Within r²SCAN+rVV10, a Ga atom (in C2H6Ga; bonded to 2 C, and to 2 O of the surface) of the adsorbed product of the step O-H* + GaMe3 → O-GaMe2* + CH4 on HfO2(-111) (monoclinic, hydroxylated, 2.3 terminal OH + 2.3 bridging OH + 2.3 H2O per nm²) (adsorption density 0.76 nm⁻²) (remark: the product may have lower forms) is found to have a bond length Ga-C of 1.96 Å, a shortest bond length Ga-O (to the surface) of 1.92 Å, a longest bond length Ga-O (to the surface) of 1.99 Å and a height above the adsorbate-free surface's top heavy atom of 1.0 Å.

N on O's site next to a vacancy of O in MgO [Fm-3m] (in the lowest form on its migration path) was studied in DFT-HSE06 (remark: a rival form or path lies close; not checked against measurements), where its relaxation volume (charge -1, Fermi level at the valence band top) equals 7.0 Å³ and its relaxation volume (charge -1, Fermi level at the conduction band bottom) equals -3.3 Å³.

An ordered monolayer of the carboxylic acid C8H8O2 (R-COOH → RCOO* + ½ H2, R = benzyl) on bare NiAl(110) (4.33 molecules per nm², 2 per cell) was studied in rev-vdW-DF2 (remark: this kind of calculation missed its lab check), where its monolayer thickness (from the uncoated surface's top atom to the molecules', not counting H) equals 7.4 Å.

a single substitutional Zn impurity in the surface plane of Cu(100) was studied in RPBE on rescaled rev-vdW-DF2 geometries (remark: the same calculation in rev-vdW-DF2 missed its lab check on pure metals), where its substitution energy (Zn taken from solid Zn, Cu returned to solid Cu) equals -0.43 eV and its segregation energy (from the like site 5.4 Å deep, negative if this site is favored) equals -0.21 eV.

Within DFT-r2SCAN, a Ga atom (neighbours O at 1.87, 1.89, 1.91 and 2.17 Å; H at 1.69 Å; nearest metal Zn at 2.93 Å; 1.69 Å from the defect) at an O vacancy with one H 2.4 Å away (charge -1; as H on metal; the missing O was bonded to 1 In, 1 Ga and 2 Zn; the metals nearest to the vacant site are Zn at 1.5 Å, Zn at 1.6 Å, In at 2.0 Å, Ga at 3.0 Å and Ga at 3.6 Å) in a-InGaZnO (In:Ga:Zn = 1:1:2) (remark: not checked against measurements; a learned potential made the glass; it may ionize in a larger cell; metals trap two of the electrons, and in HSE06 such forms are almost never as stable as charge +1; includes a lasting rearrangement of the glass; without the cell's charged background, about 0.2 eV higher per unit of positive charge; with the core hole its sign may differ) is found to have an initial-state Ga 1s binding-energy shift (relative to its element's mean in the defect-free film) of -0.01 eV and an initial-state Ga 1s binding-energy shift (relative to the same atom without the defect) of 0.09 eV.

Within r²SCAN+rVV10//rev-vdW-DF2, the reaction HI* + F* → HF* + I* on Mo(110) precovered with 10.7 F per nm² (surface cell area 1.12 nm²) (remark: the same calculation in rev-vdW-DF2 missed its lab check on clean surfaces' barriers; an adsorbed state may be short-lived; the layer rearranges into a higher form than its reference, and a lower one may exist; the layer has a lower arrangement that the search missed) is found to have an activation barrier from the separately adsorbed reactants of 0.22 eV and a reverse activation barrier from the separately adsorbed products of 1.33 eV.

An O atom (bonded to 2 Si of the surface) of reacted H2O2 (split into H2O (with no bond to the surface) and O (on Si)) on Si(111), with one Cl on each top Si atom (coverage 0.87 per nm²) was studied in r²SCAN on r²SCAN+rVV10 geometries (remark: other products may be lower), where its Bader charge of O (ground state) equals -1.64 e, its Bader charge of O (with the core hole, counting its charge) equals -0.97 e and its adsorbate's gain of Bader electrons with the core hole (which overstates the charge transfer) equals 0.32.

the gas-phase dissociation Ru(acac)2(cod)⁻ → Ru(acac)(cod)⁻ + acac (acac: acetylacetonato, cod: 1,5-cyclooctadiene) was studied in ωB97M-V//ωB97X-D3(BJ) (remark: not checked against measurements), where its dissociation energy at 0 K equals 2.70 eV.

C_i-Ga_Si in 4H-SiC (4H polytype, charge 0, spin 1/2, on the quasi-cubic site of Si, about Cs symmetry, nucleus: Si with 4 C at 1.86 to 1.90 Å, 3.27 Å from the atom with the most spin, mean of 2 alike) was studied in r²SCAN on HSE06 geometries (remark: rough, as it's sensitive to the k-mesh; the isotropic part lacks core polarization), where its isotropic ²⁹Si hyperfine coupling a equals -12.6 MHz and its axial ²⁹Si hyperfine coupling b (A∥ = a + 2b) equals -0.12 MHz.

The band of the antisymmetric N-H stretch of weakly hydrogen-bonded NH2 bonded to Si (one mode per cell) at the reacting site after the step N-H* + Ru(EtCp)(dmpd) → N-Ru(EtCp)* + Hdmpd (dmpd = 2,4-dimethylpentadienyl) on β-Si3N4(0001) functionalized with NH2 at 6.0/nm² and NH at 6.0/nm² (cell area 1.5 nm²) was studied in DFT-PBEsol (remark: the product may have lower forms), where its mean length of the stretching bonds equals 1.022 Å.

Within DFT-PBEsol, V_Co-Ta_i in Co1 Si2 [Fm-3m] (in a hole beside the vacant site) (remark: not checked against measurements; probably only metastable against splitting into two defects) is found to have a formation energy relative to that of off-center Ta on Co's site of -0.47 eV, a formation energy relative to that of Ta's most stable site (extreme Co-rich limit, where a native defect costs no energy) of 1.46 eV, a formation energy relative to that of Ta's most stable site (extreme Si-rich limit, where a native defect costs no energy) of 0.61 eV and a formation energy relative to that of Ta's most stable site (chemical potentials midway between their two extremes) of 1.04 eV.

Within ωB97M-V//ωB97X-D3(BJ), the reactant complex of the gas-phase protolysis Ir(cod)Cp + HCOOH → Ir(HCOO)(cod) + CpH (singlet; cod: 1,5-cyclooctadiene) (remark: not checked against measurements) is found to have an enthalpy at 298 K relative to the separated reactants of -36.5 kJ/mol.

The band of the symmetric C-H stretch of CH3 bonded to three Ru (one mode per cell) at the reacting site after the step GaMe3 → GaMe2* + Me* on bare Ru(0001) (1.0 nm² cell) was studied in rev-vdW-DF2 (remark: such values missed their lab check in r2SCAN+rVV10; the product may have lower forms), where its harmonic wavenumber equals 2692 cm-1.

Within DFT-PBEsol, Cl randomly substituted for Al in Al3 Sc1 [Pm-3m] (2.9 defects per 100 lattice sites, i.e. 4% of the Al sublattice) is found to have a typical distance from Cl to the nearest Cl of 4.38 Å, a typical distance from Cl to the nearest Sc of 2.68 Å, a typical distance from Cl to the nearest Al of 2.54 Å, a typical distance from Sc to the nearest Sc of 4.06 Å, a typical distance from Sc to the nearest Al of 2.86 Å and a typical distance from Al to the nearest Al of 2.84 Å.

Be-substituted polar orthorhombic HfO2 with Be on 3.12% of cation sites and 1.56% of the O sites vacant to compensate it (Hf31BeO63 SQS (one configuration), (111) film strained biaxially by +2%, collective polarization reversal, o-t-o path) was studied in r²SCAN+rVV10 (remark: the tetragonal structure is distorted), where its volume per cation site (at the transition state) equals 33.69 Å³ and its theoretical band gap (at the transition state) equals 4.64 eV.

An O atom (bonded to 3 In at 2.13 to 2.16 Å) in amorphous In-Ga oxide (In:Ga = 1:1) (defect-free, quenched sample 5) was studied in LAK on r²SCAN geometries (remark: such values missed their lab check; a learned potential made the glass), where its quadrupole coupling C_Q of ¹⁷O equals 2.39 MHz.